Mg₂ZrN₂ (P3̄m1) (-3% uniaxial strain along [0001], other dimensions held) was studied in HSE06, where its lowest optical phonon at the zone centre (negative if imaginary) equals 172.6 cm⁻¹. Cd2ZnS2Te (P3m1) was studied in HSE06, where its calculated smallest direct gap equals 0.541 eV, its hole mass (harmonic mean over directions) equals 0.283 m_e, its shear modulus (Hill average) equals 19.39 GPa, its Young's modulus (Hill average) equals 51.80 GPa, its elastic constant C11 equals 78.87 GPa and its elastic constant C12 equals 36.72 GPa. TiSi3Ge4 (Pm) was studied in PBEsol (remark: without LO-TO splitting), where its highest zone-center phonon equals 448 cm-1. Co₂HfGa (P4/mmm) was studied in PBEsol, where its density of states within about 0.2 eV of the Fermi level equals 0.795 states/eV per atom and its mean Fermi velocity equals 2.622 10⁵ m/s. Sc₃As₂S (P3̄m1) was studied in LDA, where its formation energy equals -1.7 eV/atom. W₄Mo (Fmmm) (+0.8% uniaxial strain along [010]) was studied in PBEsol, where its volume equals 16 Å³/atom. W₆RhNi (Pm3̄) was studied in PBEsol, where its bulk modulus equals 307 GPa. SrGeP₂ (I4̄2d) was studied in PBEsol, where its lowest optical phonon at the zone centre (negative if imaginary) equals 71.57 cm⁻¹. Within LDA, PtZn₂Cu (Cmmm) is found to have a density of states within about 0.2 eV of the Fermi level of 0.292 states/eV per atom and a mean Fermi velocity of 8.347 10⁵ m/s. Within HSE06, La₂YCuO₆ (P2/m) is found to have a calculated band gap of 2.2 eV. Within HSE06+D3, SiF4 (I-43m) (at 6 GPa) (remark: without LO-TO splitting) is found to have a highest zone-center phonon of 992 cm-1. WNi₈ (I4/mmm) was studied in MACE-MPA-0 (machine-learned potential), where its volume equals 11 Å³/atom. Within revTPSS, RbPbSbBr₂Cl₄ (C2) (remark: doubtful: it includes the strain energy of another functional's geometry) is found to have a formation energy of -1.2 eV/atom. Within GFN1-xTB (tight binding), Sn2GeSi9 (P3m1) (+1.2% uniaxial strain along [0001]) is found to have an energy relative to the unstrained cell of 1.506 meV/atom and a uniaxial stress, positive in tension of 1.540 GPa. LiSrP (P6₃/mmc) was studied in DD-RSH-CAM, where its calculated band gap equals 2.1 eV. Rb₃OI (Pm3̄m) was studied in revTPSS, where its calculated band gap equals 0.8 eV. Mo₃IrCuAl₃ (P3m1) was studied in sX-LDA, where its calculated band gap equals 0.0 eV. Within PET-OMAD-S (machine-learned potential), Y2Cu2GeSn (P3m1) (remark: without LO-TO splitting) is found to have a highest zone-center phonon of 212 cm-1. GaSiSb (P3̄m1) was studied in r²SCAN, where its lowest optical phonon at the zone centre (negative if imaginary) equals 45.08 cm⁻¹. Within r2SCAN+D3(BJ), AcAgOSe (P4/nmm) (+0.5% biaxial strain in the (110) plane) is found to have an energy relative to the unstrained cell of 0.402 meV/atom and a mean in-plane stress, positive in tension of 0.608 GPa. TiMoSi2C4 (P3m1) (at 16 GPa) was studied in PET-OMat-S (machine-learned potential), where its volume equals 11 Å³/atom. Sr₂TlInBr₆ (R3) was studied in vdW-DF-cx, where its volume equals 38 Å³/atom. Within PBEsol, Ba₂Ag₈ZnHg (P6̄m2) is found to have a density of states within about 0.4 eV of the Fermi level of 0.419 states/eV per atom, a shear modulus (Hill average) of 23.56 GPa, a Young's modulus (Hill average) of 63.43 GPa, an elastic constant C11 of 94.37 GPa, an elastic constant C12 of 45.75 GPa and an elastic constant C13 of 57.31 GPa. Within HSE06, BaLa₂O₂ (I4/mmm) (on the lattice of BaY2O2) (remark: without LO-TO splitting) is found to have a highest zone-center phonon of 451 cm-1. Sc₂InGaO₆ (P3̄m1) (-1% uniaxial strain along [0001]) was studied in MACE-MPA-0 (machine-learned potential), where its volume equals 13 Å³/atom. Within PBEsol, InGa3N4 (Cm) is found to have a volume of 12 Å³/atom. Within Stillinger-Weber (force field), Zn₄S₃Te (R3m) (remark: without LO-TO splitting) is found to have a highest zone-center phonon of 449 cm-1. Within mBEEF, Al₆P₃AsSb₂ (P3m1) (+1% uniaxial strain along [0001]) is found to have an energy relative to the unstrained cell of 1.066 meV/atom and a uniaxial stress, positive in tension of 1.468 GPa. Within HSE06, C40 molybdenum disilicide (+2.4% biaxial strain in the (10-10) plane) is found to have a calculated band gap of 0.6 eV. CaInGa2 (Cmcm) was studied in PBEsol, where its density of states within about 0.2 eV of the Fermi level equals 0.399 states/eV per atom. Within PBEsol, Ag2CdHfSe2Te2 (Fmm2) is found to have a volume of 29 Å³/atom. Within PET-OMat-S+D3(BJ) (machine-learned potential), OF₂ (oxygen difluoride) (I4₁/amd) (at 2 GPa) is found to have a volume of 14 Å³/atom.